Computed values

Ti3Nb3Al2C4 in P-3m1, No. 164 was studied in rSCAN, where its N(E) within ~0.4 eV of EF equals 0.301 states/eV per atom.

A (110) film of BaTe (about 10 Å thick, with Sr for the outermost Ba) was studied in PBEsol, where its ⟨dNN⟩ equals 3.268 angstrom, its thickness between the outermost atoms equals 7.267 angstrom and its distance from a substituent to the closest unsubstituted atom of the slab equals 3.194 angstrom.

Within MACE-MPA-0 (machine-learned potential), ordered Mg0.5Zn0.5Sn0.5Ge0.5O3 in R3, No. 146 is found to have an E_f of -1.97 eV atom⁻¹.

A (100)-oriented surface of Ti4CN in I-4m2, No. 119 (film thickness 6.2 Å) was studied in PBEsol, where its surface energy γ equals 2.07 J/m².

A Zn_Ga center (site 2 of 3) in ordered Ga0.375Al0.625As in P3m1, No. 156 (1 of 9 replaced) was studied in MACE-MPA-0 (machine-learned potential), where its substitution energy E_sub equals 0.64 eV.

ordered Si1.5Ge1.5N4 in C2, No. 5 was studied in PET-OMat-S (machine-learned potential), where its Hill shear modulus equals 127.4 GPa, its Hill-averaged Young's modulus equals 319.2 GPa, its highest zone-center phonon frequency of the computed cell equals 892.9 cm-1 and its ΔE_mix vs. I-43d Ge3N4 and I-43d Si3N4 equals 0.800 meV per atom.

Within PBEsol, ordered Hf0.25Zr0.5Ti0.25N in R3m, No. 160 is found to have an E_f of -2.03 eV atom⁻¹.

La2YAlO6 in R-3 was studied in PBE, where its Hill shear modulus equals 51.40 GPa, its Hill-averaged Young's modulus equals 137.6 GPa, its stiffness matrix element C11 equals 250.7 GPa and its stiffness matrix element C12 equals 107.0 GPa.